DFT results

When orthorhombic SnGe₂Se₆ [Fdd2, no. 43] is calculated with HSEsol, the formation energy is -0.3 eV per atom.

We ran r2SCAN on rhombohedral KIrTe₂ [R3̄m, no. 166] and found that its formation energy is -0.6 eV per atom.

When cubic Rb₃TaSe₄ [I4̄3m, no. 217] is calculated with PBE, the formation energy is -1.1 eV per atom.

We ran r2SCAN on monoclinic TmCuTeS [P2₁/c, no. 14] and found that its formation energy is -1.3 eV per atom.